r2SCAN predicts that a (120) slab of Nb9VO25 (#82) (outermost layer O, subsurface O, O and O) has an outward shift δz of outer O atoms with respect to mid-slab of 0.19 angstrom.
r2SCAN predicts that a neutral O vacancy in Dy2O3 (Ia-3) (O-rich) has a ΔE_f of 7.09 eV.
HSE06 predicts that a (010) slab of calcium tantalum oxynitride (#26) (outermost layer 2 O, subsurface O, from the bulk band edges) has a CBM depth below vacuum of 2.94 eV.
HSE06 predicts that the (110) surface of HfTeO5 (C2/c) (ending in O over O, O and Hf, from the bulk band edges) has a CBM depth below vacuum of 4.74 eV.